{"compound": "BaNpMoO6", "space_group": "P312", "method": "r2SCAN", "calculated minimum direct band gap [eV]": 0.97, "calculated E_gap with SO coupling [eV]": 0.75}
{"compound": "Fr2SiF6", "space_group": "Fm-3m", "method": "r²SCAN+SOC", "VB spin splitting [meV]": 0.00, "spin-splitting parameter α of the valence band [eV Å]": 0.00, "conduction-band spin splitting Δ_c [meV]": 0.00, "CB spin-splitting coefficient α [eV Å]": 0.00}